Formula & Case & Method & Remark & Charge state with minimum formation energy at the Si0.75Ge0.25 VBM [e] & Thermodynamically stable charge state at E_F = E_CBM in Si0.75Ge0.25 [e] \\
\hline
interstitial H near the Si0.75Ge0.25/Si(001) interface, with the Si0.75Ge0.25 pseudomorphic & 1.3 Å into the Si0.75Ge0.25 from interface 1, 2 Si neighbours at charge +1, 1 Si at charge -1 & r2SCAN & one site in one model; shallow levels aren't counted; its depth differs with its charge & 1 & -1 \\
H_i near the SiO2/Si0.75Ge0.25(110) interface, Si0.75Ge0.25 strained to Si & 0.6 Å into the Si0.75Ge0.25 from interface 2, bonded to 1 O at charge +1, bonded to 1 Si at charge -1 & HISS & one site in one model; shallow levels aren't counted; its depth differs with its charge & 1 & -1 \\
C on Si's site with added H near the interface of HfO2/SiO2 on Si0.75Ge0.25(001) strained to Si & 3.1 Å below interface 1 on the Si0.75Ge0.25 side, top SiO2/Si0.75Ge0.25(001) interface & TASK & one site in one model; shallow levels aren't counted & 0.00 & -1 \\